DFT results

compound & space group & case & method & remark & result \\
\hline
protolytic ligand substitution of RhCl3(g) with (CH3)3CNH2(g) that produces Rh((CH3)3CNH)Cl2(g) and releases HCl(g) & - & - & ωB97X-D3(BJ) & - & H-Cl distance (new bond, second product) 1.28 Å; Mayer bond order of the new H-Cl bond in the second product 0.99 \\
single Pd-for-Mo substitution 2.4 Å under the terminating Si plane of Mo$_3$Si(110) & - & - & RPBE on rescaled rev-vdW-DF2 geometries & the same calculation in rev-vdW-DF2 missed its lab check on pure metals & substitution energy of Pd for Mo relative to bulk Pd and bulk Mo 0.91 eV; segregation energy ΔE$_{seg}$ referenced to a like site 4.1 Å beneath the surface (negative values favour this site) -0.36 eV \\
a-Ga-Zn-O (cation ratio Ga:Zn = 1:5) & - & O atom (bonded to 1 Ga and 3 Zn; 3.75 Å from the defect) at interstitial H (charge -1; as a hydroxyl; nearest metals Zn at 2.3 Å, Zn at 2.3 Å, Zn at 2.4 Å, Zn at 2.4 Å and Zn at 2.5 Å) & r²SCAN & not checked against measurements; a learned potential made the glass; it may ionize in a larger cell; metals trap two of the electrons, and in HSE06 such forms are almost never as stable as charge +1; includes a lasting rearrangement of the glass; without the cell's charged background, about 0.2 eV higher per unit of positive charge; with the core hole its sign may differ & initial-state contribution to the O 1s binding energy shift from the average over O atoms in the defect-free film 0.36 eV; ΔE$_B$(O 1s, initial state) with respect to the same site in the defect-free cell -0.10 eV \\
cubic TaC (tantalum monocarbide) & Fm$\bar{3}$m & Sn dopant on a Ta site & PBEsol on r2SCAN geometries & not checked against measurements & solution energy of Sn relative to bulk Sn and bulk Ta 5.69 eV \\
reaction AlH(CH$_3$)$_2$* → Al(CH$_3$)$_2$* + H* on Al-terminated RuAl(100) precovered with 2.5 acac per nm² & - & 1.61 nm² cell, acac: acetylacetonate & harmonic transition-state theory on r2SCAN+rVV10//rev-vdW-DF2 & the same calculation in rev-vdW-DF2 missed its lab check on clean surfaces' barriers; the barrier may be too high, as the path starts above the reactants' lowest state; the layer rearranges into a higher form than its reference, and a lower one may exist & log10 of the rate constant of the forward reaction in s⁻¹ at 200 °C -5.1; log10 of the rate constant of the forward reaction in s⁻¹ at 300 °C -1.8; log10 of the rate constant of the forward reaction in s⁻¹ at 400 °C 0.5; log10 of the reverse rate constant in s⁻¹ at 300 °C, per site at unit coverages 0.8; decadic logarithm of the reactive sticking coefficient at 300 °C in the absence of blocking by the layer -4.3 \\
SiC & P63mc & recoiling Si atom, 4H polytype, on one of the polytype's inequivalent sites, bonded to 4 C, 192-atom cell at 0 K, kicked about 3° off [11-20], 37° from pointing at a bonded neighbour, on a line that passes 0.2 Å from the Si atom 3.1 Å ahead, one trajectory after a recoil of 56.3 eV & r2SCAN molecular dynamics & - & distance of the primary knock-on atom (PKA) from its initial position at 36.87 fs 3.01 Å; distance of the primary knock-on atom (PKA) from its initial position at 55.42 fs 3.52 Å; distance of the primary knock-on atom (PKA) from its initial position at 83.25 fs 3.65 Å; distance of the primary knock-on atom (PKA) from its initial position at 124.05 fs 3.71 Å; distance of the primary knock-on atom (PKA) from its initial position at 184.47 fs 3.45 Å; distance of the primary knock-on atom (PKA) from its initial position at 277.3 fs 3.99 Å \\
amorphous InGaZnO4 with 6.9 OH per nm² & - & band of the Sn-O stretch of OH bonded to Sn (one mode per cell) at the reacting site after the step O-SnMe3* + H2O → O-SnMe2(OH)* + CH4 (earlier: SnMe4 binds at O-H and loses Me as CH4), 1.2 nm² cell & GGA-PBEsol & such values missed their lab check in r2SCAN+rVV10; one small patch, and a learned potential made the glass; another conformer than in r2SCAN+rVV10; the product may have lower forms & band position (harmonic approximation) 582 cm-1 \\
diamond cubic Si & Fd-3m & B on Si's site next to interstitial Ni, charge 0, spin 1/2, about Cs symmetry, nucleus: Ni with 1 B at 2.10 Å and 7 Si at 2.44 to 2.77 Å, part of the defect and with the most spin & DD-PBE0 on HSE06 geometries & transition-metal guests' couplings missed their lab check; another electronic state than HSE06's; the orbital term is left out, and may be large & ⁶¹Ni anisotropic hyperfine coupling (A$_∥$ − A$_{iso}$)/2 -13.7 MHz \\
MoO$_2$F$_2$ on Zn-precovered Mo(110) (14.3 Zn/nm²) & - & 1.12 nm² cell & RPBE//rev-vdW-DF2 & the same calculation in rev-vdW-DF2 missed its lab check on clean surfaces & adsorption energy E$_{ads}$ (negative = bound) 0.04 eV \\
O vacancy plus added H and F near the interface between amorphous SiO$_2$ and the amorphous InGaZnO$_4$ beneath it & - & 1.2 Å into the amorphous InGaZnO4 from interface 2 & TASK & one site in one model; a metastable level in HSE06; the same calculation in HSE06 missed its lab check & +1/0 CTL referenced to the VBM of amorphous InGaZnO$_4$ 1.08 eV \\
MeOH adsorbed on fluorinated wurtzite ZnO(0001), with 5.6 bridging F per nm² & - & coverage 0.92 per nm², intact & RPBE-D3//r2SCAN+rVV10 & not checked against measurements; the slab has an unscreened polarization field; a bond of the surface opens & adsorption energy (negative if bound) -1.16 eV \\
rutile TiO2 & P42/mnm & W on Ti's site, net spin 1 μB at charge +1 and 2 μB at charge 0 & HSE06 + one-dimensional multiphonon theory & depends on the cell's size; from an extrapolated curve; other routes probably dominate; such values missed their lab check badly, and real capture can be far faster & electron capture cross-section σ$_n$ at room temperature via direct multiphonon emission, defect charge q = +1 before capture 8.2e-17 cm²; electron capture cross-section σ$_n$ at 150 K via direct multiphonon emission, defect charge q = +1 before capture 4.6e-17 cm²; electron capture cross-section σ$_n$ at 450 K via direct multiphonon emission, defect charge q = +1 before capture 1.2e-16 cm²; nonradiative electron capture coefficient at room temperature, direct multiphonon emission, for a center initially in charge state +1 1e-09 cm³/s; E$_a$ of the electron capture cross section around 300 K, defect initially in charge state +1 0.03 eV \\